DFT results

## CH3C(O)O* + O* → CH2C(O)O* + OH* on Mo(321)
harmonic transition-state theory on RPBE//rev-vdW-DF2 results
log10 of the site-normalized forward rate constant in s⁻¹ at unit coverages, 200 °C: -6.1
log10 of the site-normalized forward rate constant in s⁻¹ at unit coverages, 300 °C: -3.1
log10 of the site-normalized forward rate constant in s⁻¹ at unit coverages, 400 °C: -0.9
log10 of the backward rate constant in site⁻¹ s⁻¹ at 300 °C and unit coverages: 6.1

## reaction Ru(C2H5)Cp(CO)2* → RuCp(CO)2* + C2H5* on Ru(0001) precovered with 7.5 H per nm², lateral cell area: 1.59 nm²
harmonic transition-state theory on r2SCAN+rVV10//rev-vdW-DF2 results
remark: the same calculation in rev-vdW-DF2 missed its lab check on clean surfaces' barriers; may be too fast, as any rise to the separated fragments isn't counted
lg(k_fwd/s⁻¹) at 200 °C: 7.7
lg(k_fwd/s⁻¹) at 300 °C: 8.6
lg(k_fwd/s⁻¹) at 400 °C: 9.3
log10 of the reactive uptake coefficient at 300 °C, excluding site blocking by the layer: 0.0

## CH2C* → CHC* + H* on Rh(211)
harmonic transition-state theory on r2SCAN+rVV10//rev-vdW-DF2 results
remark: the same calculation in rev-vdW-DF2 missed its lab check on barriers; the slab's lower magnetic state isn't used
lg(k_fwd/s⁻¹) at 200 °C: 11.0
lg(k_fwd/s⁻¹) at 300 °C: 11.3
lg(k_fwd/s⁻¹) at 400 °C: 11.5
log10 of the backward rate constant in site⁻¹ s⁻¹ at 300 °C and unit coverages: 5.4

## reaction Cu(Cp)* + H* → Cu* + CpH* on Cu(111)
harmonic transition-state theory on r2SCAN+rVV10//rev-vdW-DF2 results
remark: the same calculation in rev-vdW-DF2 missed its lab check on barriers; only an estimate, as no saddle converged
log10 of the site-normalized forward rate constant in s⁻¹ at unit coverages, 200 °C: -0.9
log10 of the site-normalized forward rate constant in s⁻¹ at unit coverages, 300 °C: 1.6
log10 of the site-normalized forward rate constant in s⁻¹ at unit coverages, 400 °C: 3.4
log10 of the backward rate constant in site⁻¹ s⁻¹ at 300 °C and unit coverages: 8.9

## conversion of surface-bound cyclo[CCH(O)CHCH2CHCH] to cyclo[CCH(O)CHCHCHCH] by O adatoms, with OH* as co-product, on Ir(211)
harmonic transition-state theory on optB88-vdW//rev-vdW-DF2 results
remark: the same calculation in rev-vdW-DF2 missed its lab check on barriers
log10 of the site-normalized forward rate constant in s⁻¹ at unit coverages, 200 °C: 0.0
log10 of the site-normalized forward rate constant in s⁻¹ at unit coverages, 300 °C: 2.3
log10 of the site-normalized forward rate constant in s⁻¹ at unit coverages, 400 °C: 4.0
log10 of the backward rate constant in site⁻¹ s⁻¹ at 300 °C and unit coverages: 1.1

## surface reaction Hf(N(CH3)2)4(ads) → Hf(N(CH3)2)3(ads) + N(CH3)2(ads) on HfN(100) with mixed Hf/N termination
harmonic transition-state theory on r2SCAN+rVV10//rev-vdW-DF2 results
remark: the same calculation in rev-vdW-DF2 missed its lab check on barriers; the program warned about an electronic state
lg(k_fwd/s⁻¹) at 200 °C: 7.3
lg(k_fwd/s⁻¹) at 300 °C: 8.3
lg(k_fwd/s⁻¹) at 400 °C: 9.0
log10 of the backward rate constant in site⁻¹ s⁻¹ at 300 °C and unit coverages: 2.8
log10 γ at 300 °C, γ = reaction probability per gas-surface collision: 0.0

## elementary step AlH(CH3)2F* + * → AlH(CH3)2* + F* on Al3Ti(110) with Al termination
harmonic transition-state theory on RPBE//rev-vdW-DF2 results
lg(k_fwd/s⁻¹) at 200 °C: 4.8
lg(k_fwd/s⁻¹) at 300 °C: 6.1
lg(k_fwd/s⁻¹) at 400 °C: 7.0
log10 of the backward rate constant in site⁻¹ s⁻¹ at 300 °C and unit coverages: 11.4